Simulation summary

Formula  Space group  Case  Functional  Remark  Net spin moment of the cell [μB]  Largest spin moment on one atom [μB]
ilmenite-type MnGeO3  R-3  Ga substituting for Mn, 1 in 8  DFT (PBEsol)  doubtful: the moment doesn't fit the electron count, so bands are partly filled on this k-mesh  4.964  4.383
WMoS4  P-3m1  neutral native molybdenum interstitial (Mo_i), 48-site supercell  HSE06 hybrid DFT  doubtful  0.500  0.102
GeSi2O6  C2  nitrogen on the oxygen site (NO) (site 3 of 3), x_N = 16.7%  DFT-LDA  -  1  0.548
BaSr3F8  Pm-3m  neutral hydrogen at an interstitial site (H_i), 24-site supercell  WC  -  1  0.495
WMoS2Se2  Cm  neutral S-on-W antisite, 36-atom cell  PBE+D3(BJ)  doubtful: the moment doesn't fit the electron count, so bands are partly filled on this k-mesh  0.661  0.076
In3GaO6  R3  lead on the indium site (PbIn) (site 3 of 3), substituted fraction x = 1/12  DFT (PBEsol)  doubtful  0.481  0.068
Cd3SSeTe  P1  antimony on the tellurium site (SbTe) (site 1 of 2), substituted fraction x = 1/4  PBEsol+D3  doubtful: the moment doesn't fit the electron count, so bands are partly filled on this k-mesh  0.666  0.283
phenacite-type germanium(IV) nitride  -  neutral vacancy on the germanium sublattice (VGe), 28-site supercell  rSCAN  -  4  0.706
GaAlP2  P-4m2  neutral vacancy on the gallium sublattice (VGa), 32-site supercell  DFT (PBEsol)  doubtful: the moment doesn't fit the electron count, so bands are partly filled on this k-mesh  1.889  0.161
Al8As7Bi  Pmm2  neutral aluminum-on-arsenic antisite defect (AlAs) (site 3 of 5), 32-site supercell  TPSS  doubtful: the moment doesn't fit the electron count, so bands are partly filled on this k-mesh  0.664  0.048
Cd3SSe2  Cm  neutral vacancy on the cadmium sublattice (VCd) (site 4 of 6), 36-site supercell  r2SCAN+D3(BJ)  doubtful: the moment doesn't fit the electron count, so bands are partly filled on this k-mesh  1.24  0.200
β-zirconium nitride iodide  -  neutral vacancy on the zirconium sublattice (VZr), 24-site supercell  PBE+D3(BJ)  doubtful: the moment doesn't fit the electron count, so bands are partly filled on this k-mesh  1.842  0.356
Sn3GeO8  Cmmm  neutral vacancy on the tin sublattice (VSn) (site 2 of 2), 24-site supercell  mBJ  -  4  0.623
CdZnO2  P3m1  neutral vacancy on the cadmium sublattice (VCd) (site 2 of 3), 36-site supercell  DFT (PBEsol)  doubtful: the moment doesn't fit the electron count, so bands are partly filled on this k-mesh  1.747  0.324
barium hafnium sulfide  I4/mcm  neutral vacancy on the sulfur sublattice (VS) (6-fold site), 30-site supercell  r2SCAN meta-GGA  doubtful: the moment doesn't fit the electron count, so bands are partly filled on this k-mesh  0.964  0.108
Ge2N2O  Cmc21  hydrogen on the oxygen site (HO), x_H = 25%  DFT (PBEsol)  -  0.938  0.195